formula; symmetry; case; functional; remark; result
cubic ZrO2 (111) slab model (space group P-43m, 5 cation layers, no substrate); -; with 2 × (O replaced by NH) on each face per 45 Å² cell; one-shot HSE06 on r²SCAN+rVV10 orbitals and geometries; "not checked against measurements; the film left that phase as it relaxed, and what it became depends on the search"; "excess energy per surface area (mean of both faces, relative to the crystal and free NH3 and H2O at 0 K) 1.728 J/m²; energy relative to the bulk monoclinic (P21/c) phase and free NH3 and H2O at 0 K 613.2 meV per cation"
zinc-blende InP; F-43m, cubic; Li_In center, charge -2, no free-carrier scattering, 1e20 defects/cm³; HSE06 (partly with r²SCAN force constants) + T-matrix and Boltzmann transport; "the same calculation in r2SCAN missed its lab check on dopants that give free carriers; the defect's scattering is probably a little low; the change in the bonds probably reaches beyond the atoms calculated"; "lattice thermal conductivity at 200 K 33.6 W/(m K); lattice thermal conductivity at 400 K 20.1 W/(m K); lattice thermal conductivity at 600 K 14.6 W/(m K)"